First-principles data

formula	symmetry	method	remark	formation energy per atom [eV/atom]
YTl₂BiSe₂S₂	P2/m	LDA	doubtful: it includes the strain energy of another functional's geometry	-0.9
Al₃P₂Sb	P-4m2	PET-MAD-S 1.6 (machine-learned potential)	-	-0.5